| compound | space group | case | method | electron affinity χ [eV] |
|---|---|---|---|---|
| Sr2ZnO2I2 | - | atomically thin sheet | r2SCAN | 3.31 |
| Ga2S2Te | Cc, #9 | (0 1 0) face, film thickness 10.4 Å | HSEsol | 4.35 |
| TiSe2 | Fd-3m, #227 | (0 0 1) face, film thickness 10.0 Å | optB88-vdW | 5.72 |
| MgHg3SeTe3 | R3m | (11-20) surface, 6.8 Å film | WC | 3.94 |